Task: estimate the GGA-PBEsol result for hexagonal Nb5P6 (space group P63/mcm).
Answer: lattice constant a 6.008 Å, lattice constant c 11.53 Å, density 5.993 g/cm³, mean distance to the nearest neighbour 2.484 Å, shortest distance from Nb to its first shell of neighbours 2.484 Å and longest distance from Nb to its first shell of neighbours 2.576 Å

Task: estimate the SCAN result for a 2D sheet of GaTe (gallium monotelluride).
Answer: ionization potential 5.47 eV

Task: estimate the revPBE result for trigonal SnO2 (tin(IV) oxide) (space group P3221).
Answer: theoretical smallest direct gap 1.928 eV
In the lab, SnO2 (P42/mnm) shows a band gap of 3.5 eV (approximate).

Q: What does PBE0@PBE give for pyrochlore lead pyrotantalate?
A: The theoretical smallest direct gap is 3.797 eV.

Task: estimate the SevenNet-l3i5 (machine-learned potential) result for trigonal CdGe2Te3 (space group P-3m1) (remark: without LO-TO splitting).
Answer: top optical phonon 153 cm⁻¹

Task: estimate the r²SCAN result for Co2Ni3Si10 (space group Immm) (+1.5% uniaxial strain along [100]).
Answer: energy relative to the unstrained cell 2.019 meV/atom and uniaxial stress, positive in tension 3.466 GPa

Task: estimate the GGA-PBE result for a 2D sheet of MoSeTe (+2.4% biaxial strain in its plane).
Answer: electron affinity 4.17 eV

Task: estimate the GGA-PBEsol result for orthorhombic ordered Sc0.5In0.5N (space group Pmn21) (+1.6% uniaxial strain along [001]).
Answer: mean electron mass 0.34 electron masses